Simulation summary

Calculations on Ti2Ru3IrCo2 (Pmm2) with r2SCAN meta-GGA (remark: doubtful: the cells may be in different spin or electronic states, so their differences needn't come from the stated change) yield a formation energy from the elements of -0.31 eV/atom.
Calculations on anti-B-sesquioxide-type Mg3N2 (C2/m) with SevenNet-l3i5 (machine-learned potential) yield a cell volume per atom of 11.9 Å³ per atom.
Calculations on SrRhF6 (R-3m) with DFT (PBEsol) yield a magnetic moment per atom of 0.12 μ_B/atom.
Calculations on C4H6Cl10Ge4 (P-1) (same cell size and shape as C4H6Cl10Si4) with DD-RSH-CAM yield a calculated lowest direct bandgap of 7.256 eV.
Calculations on Rb2MoWCl12 (R-3m) (+3% isotropic strain within the (0001) plane) with DFT (PBEsol) (remark: doubtful: the average over energy may be far from the value at the Fermi level itself, and can even change the other way) yield a D(E) averaged from about 0.4 eV below to about 0.4 eV above EF of 0.555 states/eV per atom.
With r2SCAN meta-GGA, we obtain for Ti2NbWC3 (Cm) a shortest center-to-vertex distance in the C coordination polyhedron of 2.090 angstrom and a longest C–X distance (X = first-shell neighbor) of 2.211 angstrom.
Calculations on Mg2SeS (P-4m2) ([100] axis strained uniaxially by -1%) with DFT-LDA yield a cell volume per atom of 23.9 Å³ per atom.
Calculations on C23H11F5O2S2 (P-1) (1.5 GPa) with rVV10 (remark: without LO-TO splitting) yield a maximum zone-center phonon frequency (no LO-TO splitting) of 3199 cm⁻¹.